DFT results

crystal, symmetry, method, remark, result
Ba4LaMn3O12, No. 166, r2SCAN+U, -, vibrational contribution to the free energy at 50 K 53 meV atom⁻¹; vibrational contribution to the free energy at 100 K 50 meV atom⁻¹; vibrational contribution to the free energy at 200 K 36 meV atom⁻¹; vibrational contribution to the free energy at 298 K 14 meV atom⁻¹; vibrational contribution to the free energy at 600 K -93 meV atom⁻¹; vibrational contribution to the free energy at 1000 K -291 meV atom⁻¹
mitrofanovite Pt3Te4, No. 166, r2SCAN+rVV10, -, Pt RMS displacement per axis at 298 K 0.075 Å; Te RMS displacement per axis at 298 K 0.081 Å
ordered Hf0.5Ti0.5N, No. 141, PBEsol+SOC, -, Tc (μ* = 0.10) 15 K; Tc (μ* = 0.16) 9.1 K
spinel MnRh2O4, -, r2SCAN+U and HSE06, -, static dielectric constant κ 9.5
Hf2Se, No. 194, DFT (r2SCAN), -, N(EF) including spin-orbit coupling 0.35 per eV per atom
KZn2(BO3)Br2, No. 155, DFT (r2SCAN), -, formation energy relative to the convex hull 0.0 meV atom⁻¹; cohesive energy (E_coh) 4.28 eV/atom; mass density 3.19 g/cm3
MgTa2N4, No. 63, r2SCAN+SOC, "The undoped crystal's own electrons and holes change the coefficient by 10 μV/K or more up to 10¹⁸ per cm³ at 900 K, and the second set's often at heavier doping and lower temperature too. Those values hang on the gap, and on giving electrons and holes the same relaxation time. r2SCAN usually makes a gap too narrow. HSE06 gives these bands a gap of 1.29 eV", intrinsic σ/τ at 600 K 0.0021 ×10¹⁸ per Ω m s; intrinsic σ/τ at 900 K 0.048 ×10¹⁸ per Ω m s
CaGaF5, C2/c, hybrid DFT (HSE06), -, optical permittivity ε_opt 2.00; refractive index 1.41; birefringence Δn 0.004; R (below Eg) 0.029; electronic polarizability 5.82 Å³ per formula unit